DFT results

When Nb on Si's site in 3C-SiC (F-43m) (charge +1, no free-carrier scattering, 1e20 defects/cm³) is calculated with r2SCAN + T-matrix and Boltzmann transport (remark: this method missed its lab check on dopants that give free carriers; the defect's scattering is probably a little low; may not be converged in the phonon mesh), the reduction in lattice thermal conductivity at 300 K is 58 % and the Δ(1/κ) at 300 K is 2.7 m K/kW. We ran r2SCAN + T-matrix and Boltzmann transport on a Gd_Ga center in ZB gallium(III) arsenide (uncharged defects, concentration 1×10^20 cm^-3) (remark: this method missed its lab check) and found that its reduction in lattice thermal conductivity at 300 K is 55 % and its Δ(1/κ) at 300 K is 28 m K/kW.